## reaction Cu(P(CH3)3)Cp(g) → Cu(s) + P(CH3)3(g) + 5/2 C2H2(g)
r2SCAN+rVV10//rev-vdW-DF2 results
remark: this method missed its lab check, putting depositions too far uphill
electronic reaction energy ΔEr: 5.20 eV
free energy of reaction, ΔGr, at 200 °C and a partial pressure of 1 bar for each gas: 3.07 eV
free energy of reaction, ΔGr, at 300 °C and a partial pressure of 1 bar for each gas: 2.68 eV
free energy of reaction, ΔGr, at 400 °C and a partial pressure of 1 bar for each gas: 2.29 eV

## reaction Ru(C6H6)(chd)(g) + 31 O3(g) → Ru(s) + 12 CO2(g) + 31 O2(g) + 7 H2O(g), chd: 1,3-cyclohexadiene
RPBE//rev-vdW-DF2 results
remark: this method missed its lab check, putting depositions too far uphill
electronic reaction energy ΔEr: -110.17 eV
free energy of reaction, ΔGr, at 200 °C and a partial pressure of 1 bar for each gas: -122.16 eV
free energy of reaction, ΔGr, at 300 °C and a partial pressure of 1 bar for each gas: -124.79 eV
free energy of reaction, ΔGr, at 400 °C and a partial pressure of 1 bar for each gas: -127.34 eV

## reaction 6 Al(N(CH3)2)3(g) + TiCpCl3(g) → Al3Ti(s) + 3 AlCl(g) + 18 CH3NCH2(g) + 5/2 C2H2(g) + 9 H2(g)
RPBE//rev-vdW-DF2 results
remark: this method missed its lab check, putting depositions too far uphill
electronic reaction energy ΔEr: 29.70 eV
free energy of reaction, ΔGr, at 200 °C and a partial pressure of 1 bar for each gas: 7.59 eV
free energy of reaction, ΔGr, at 300 °C and a partial pressure of 1 bar for each gas: 3.72 eV
free energy of reaction, ΔGr, at 400 °C and a partial pressure of 1 bar for each gas: -0.17 eV

## the reaction 3 Rh(CH2CHCH2)3(g) + 4 SiH3N(CH3)2(g) → Rh3Si4(s) + 9 CH3CHCH2(g) + 4 CH3NCH2(g) + 7/2 H2(g)
r2SCAN+rVV10//rev-vdW-DF2 results
remark: this method missed its lab check, putting depositions too far uphill
electronic reaction energy ΔEr: -5.30 eV
free energy of reaction, ΔGr, at 200 °C and a partial pressure of 1 bar for each gas: -12.68 eV
free energy of reaction, ΔGr, at 300 °C and a partial pressure of 1 bar for each gas: -14.14 eV
free energy of reaction, ΔGr, at 400 °C and a partial pressure of 1 bar for each gas: -15.60 eV

## reaction MoF6(g) + 7 SiH3Cl(g) → MoSi2(s) + 3/2 SiF4(g) + 7/2 SiCl2(g) + 21/2 H2(g)
rev-vdW-DF2 results
remark: this method missed its lab check, putting depositions too far uphill
electronic reaction energy ΔEr: -3.51 eV
free energy of reaction, ΔGr, at 200 °C and a partial pressure of 1 bar for each gas: -8.02 eV
free energy of reaction, ΔGr, at 300 °C and a partial pressure of 1 bar for each gas: -8.86 eV
free energy of reaction, ΔGr, at 400 °C and a partial pressure of 1 bar for each gas: -9.71 eV

## reaction 4 CoSi(s) + [CoCl2]2(g) → 3 Co2Si(s) + SiCl4(g)
RPBE//rev-vdW-DF2 results
remark: this method missed its lab check, putting depositions too far uphill
electronic reaction energy ΔEr: -2.72 eV
free energy of reaction, ΔGr, at 200 °C and a partial pressure of 1 bar for each gas: -2.35 eV
free energy of reaction, ΔGr, at 300 °C and a partial pressure of 1 bar for each gas: -2.27 eV
free energy of reaction, ΔGr, at 400 °C and a partial pressure of 1 bar for each gas: -2.19 eV

## reaction MoF₅(g) + 5/2 HCHO(g) → Mo(s) + 5/2 CO(g) + 5 HF(g)
optB88-vdW//rev-vdW-DF2 results
remark: this method missed its lab check, putting depositions too far uphill
electronic reaction energy ΔEr: 1.95 eV
free energy of reaction, ΔGr, at 200 °C and a partial pressure of 1 bar for each gas: -0.60 eV
free energy of reaction, ΔGr, at 300 °C and a partial pressure of 1 bar for each gas: -1.10 eV
free energy of reaction, ΔGr, at 400 °C and a partial pressure of 1 bar for each gas: -1.61 eV

## IrH(PF₃)₄(g) + 2 O₂(g) → Ir(s) + 4 POF₃(g) + (1/2) H₂(g)
optB88-vdW//rev-vdW-DF2 results
remark: this method missed its lab check, putting depositions too far uphill
electronic reaction energy ΔEr: -9.07 eV
free energy of reaction, ΔGr, at 200 °C and a partial pressure of 1 bar for each gas: -9.90 eV
free energy of reaction, ΔGr, at 300 °C and a partial pressure of 1 bar for each gas: -10.06 eV
free energy of reaction, ΔGr, at 400 °C and a partial pressure of 1 bar for each gas: -10.21 eV

## reaction Ti(N(CH3)2)3Cp(g) + 2 SiH2Cl2(g) → TiSi2(s) + CpH(g) + 3 CH3NCH2(g) + H2(g) + 4 HCl(g)
RPBE//rev-vdW-DF2 results
remark: this method missed its lab check, putting depositions too far uphill
electronic reaction energy ΔEr: 5.91 eV
free energy of reaction, ΔGr, at 200 °C and a partial pressure of 1 bar for each gas: 1.34 eV
free energy of reaction, ΔGr, at 300 °C and a partial pressure of 1 bar for each gas: 0.51 eV
free energy of reaction, ΔGr, at 400 °C and a partial pressure of 1 bar for each gas: -0.33 eV

## reaction 1/2 Co2(CO)8(g) + 2/3 Si3H8(g) → CoSi2(s) + 4 CO(g) + 8/3 H2(g)
rev-vdW-DF2 results
remark: this method missed its lab check, putting depositions too far uphill
electronic reaction energy ΔEr: 1.32 eV
free energy of reaction, ΔGr, at 200 °C and a partial pressure of 1 bar for each gas: -2.28 eV
free energy of reaction, ΔGr, at 300 °C and a partial pressure of 1 bar for each gas: -2.96 eV
free energy of reaction, ΔGr, at 400 °C and a partial pressure of 1 bar for each gas: -3.64 eV

## reaction 1/2 [RhCl(CO)2]2(g) + 2 AlI3(g) → RhAl(s) + AlClI2(g) + 2 CO(g) + 2 I2(g)
r2SCAN+rVV10//rev-vdW-DF2 results
remark: this method missed its lab check, putting depositions too far uphill
electronic reaction energy ΔEr: 2.39 eV
free energy of reaction, ΔGr, at 200 °C and a partial pressure of 1 bar for each gas: 0.72 eV
free energy of reaction, ΔGr, at 300 °C and a partial pressure of 1 bar for each gas: 0.41 eV
free energy of reaction, ΔGr, at 400 °C and a partial pressure of 1 bar for each gas: 0.10 eV

## reaction IrH(PF3)4(g) + Al(CH3)3(g) → IrAl(s) + 4 PF3(g) + C2H6(g) + CH4(g)
r2SCAN+rVV10//rev-vdW-DF2 results
remark: this method missed its lab check, putting depositions too far uphill
electronic reaction energy ΔEr: -0.37 eV
free energy of reaction, ΔGr, at 200 °C and a partial pressure of 1 bar for each gas: -3.03 eV
free energy of reaction, ΔGr, at 300 °C and a partial pressure of 1 bar for each gas: -3.55 eV
free energy of reaction, ΔGr, at 400 °C and a partial pressure of 1 bar for each gas: -4.06 eV

## reaction 2 NiCp2(g) + 3 SiH2Cl2(g) → Ni2Si(s) + 4 CpH(g) + 2 SiCl2(g) + 2 HCl(g)
r2SCAN+rVV10//rev-vdW-DF2 results
remark: this method missed its lab check, putting depositions too far uphill
electronic reaction energy ΔEr: 2.30 eV
free energy of reaction, ΔGr, at 200 °C and a partial pressure of 1 bar for each gas: 0.25 eV
free energy of reaction, ΔGr, at 300 °C and a partial pressure of 1 bar for each gas: -0.19 eV
free energy of reaction, ΔGr, at 400 °C and a partial pressure of 1 bar for each gas: -0.61 eV

## reaction Pt(acac)2(g) + 3 SiH2I2(g) → PtSi(s) + 2 CH3C(O)CHCCH2(g) + 2 SiI2(g) + H2(g) + 2 H2O(g) + 2 HI(g), acac: acetylacetonate
rev-vdW-DF2 results
remark: this method missed its lab check, putting depositions too far uphill
electronic reaction energy ΔEr: 4.62 eV
free energy of reaction, ΔGr, at 200 °C and a partial pressure of 1 bar for each gas: 0.46 eV
free energy of reaction, ΔGr, at 300 °C and a partial pressure of 1 bar for each gas: -0.34 eV
free energy of reaction, ΔGr, at 400 °C and a partial pressure of 1 bar for each gas: -1.14 eV

## the reaction 0.04255 W(s) + WO2Cl2(g) → 0.03191 W17O47(s) + 1/2 WOCl4(g)
optB88-vdW//rev-vdW-DF2 results
remark: this method missed its lab check, putting depositions too far uphill
electronic reaction energy ΔEr: -0.98 eV
free energy of reaction, ΔGr, at 200 °C and a partial pressure of 1 bar for each gas: -0.41 eV
free energy of reaction, ΔGr, at 300 °C and a partial pressure of 1 bar for each gas: -0.30 eV
free energy of reaction, ΔGr, at 400 °C and a partial pressure of 1 bar for each gas: -0.19 eV

## reaction Ni(dmap)2(g) + H2(g) → Ni(s) + 2 CH3CHCHN(CH3)CH3(g) + 2 H2O(g), dmap: 1-dimethylamino-2-propoxide
rev-vdW-DF2 results
remark: this method missed its lab check, putting depositions too far uphill
electronic reaction energy ΔEr: 0.17 eV
free energy of reaction, ΔGr, at 200 °C and a partial pressure of 1 bar for each gas: -1.96 eV
free energy of reaction, ΔGr, at 300 °C and a partial pressure of 1 bar for each gas: -2.40 eV
free energy of reaction, ΔGr, at 400 °C and a partial pressure of 1 bar for each gas: -2.83 eV